Computed values

Compound & Symmetry & Method & ΔEf [eV per atom] \\
\hline
orthorhombic In2Ga2As3Sb & Cmm2 & SG4 & -0.13 \\